Calculated properties

InAl2N3 (Cm), +1.6% biaxial strain in the (100) plane, other dimensions held | DFT (PBE) | average nearest-neighbour interatomic distance: 1.962 angstrom | shortest bond length from Al to its first coordination sphere: 1.873 angstrom | maximum first-shell Al–neighbour separation r_max: 2.006 angstrom
NbW6 (Fmmm), -3% uniaxial strain along [100], other dimensions held | DFT (PBEsol) | average nearest-neighbour interatomic distance: 2.701 angstrom | shortest bond length from W to its first coordination sphere: 2.695 angstrom | maximum first-shell W–neighbour separation r_max: 3.212 angstrom
In2GaP3 (indium gallium phosphide) (I-4m2), at the lattice parameters of In2GaAs3 | DFT (PBE) | average nearest-neighbour interatomic distance: 2.597 angstrom | average P-site bond length (4 nearest neighbors): 2.619 angstrom
ZrSnSe4 (zirconium tin selenide), 2D sheet, -0.8% in-plane biaxial strain | DFT-LDA | average nearest-neighbour interatomic distance: 2.663 angstrom | distance between the outermost atomic planes: 3.210 angstrom | shortest bond length from Sn to its first coordination sphere: 2.673 angstrom | maximum first-shell Sn–neighbour separation r_max: 2.752 angstrom
W2Mo2S3Te5 (Pm), -3.6% biaxial strain parallel to (001), zero out-of-plane strain | rev-vdW-DF2 | average nearest-neighbour interatomic distance: 2.580 angstrom | shortest bond length from Te to its first coordination sphere: 2.686 angstrom | maximum first-shell Te–neighbour separation r_max: 2.726 angstrom
CrN (I4/mmm), +0.75% shear strain between [110] and [001] | DFT (PBE) | average nearest-neighbour interatomic distance: 2.060 angstrom | shortest bond length from N to its first coordination sphere: 2.060 angstrom | maximum first-shell N–neighbour separation r_max: 2.073 angstrom
GeSiO4 (Cmmm), on the lattice of TiSiO4 | DFT (PBEsol) | average nearest-neighbour interatomic distance: 1.838 angstrom | average Ge-site bond length (6 nearest neighbors): 1.913 angstrom
Sc2InAlN4 (scandium indium aluminum nitride) (R3m), +1.5% biaxial strain parallel to (0001), zero out-of-plane strain | DFT (PBEsol) | average nearest-neighbour interatomic distance: 2.208 angstrom | shortest bond length from Sc to its first coordination sphere: 2.228 angstrom | maximum first-shell Sc–neighbour separation r_max: 2.255 angstrom
CdHgSTe (P2), +3% biaxial strain parallel to (100), zero out-of-plane strain | DFT (PBE) | average nearest-neighbour interatomic distance: 2.655 angstrom | shortest bond length from Cd to its first coordination sphere: 2.544 angstrom | maximum first-shell Cd–neighbour separation r_max: 2.674 angstrom
HfWO4 (Cmmm), on the lattice of HfZrO4 | DFT (PBEsol) | average nearest-neighbour interatomic distance: 2.068 angstrom | average W-site bond length (6 nearest neighbors): 2.066 angstrom
Mn2AsPS6, 2D sheet, +6% in-plane biaxial strain | r2SCAN meta-GGA | average nearest-neighbour interatomic distance: 2.282 angstrom | distance between the outermost atomic planes: 2.945 angstrom | shortest bond length from Mn to its first coordination sphere: 2.453 angstrom | maximum first-shell Mn–neighbour separation r_max: 2.735 angstrom
PbGeS2Se2, sheet | DFT (PBE) | average nearest-neighbour interatomic distance: 2.560 angstrom | distance between the outermost atomic planes: 3.369 angstrom | a-axis length: 3.600 angstrom | lattice constant b: 6.666 angstrom | average Pb-site bond length (6 nearest neighbors): 2.803 angstrom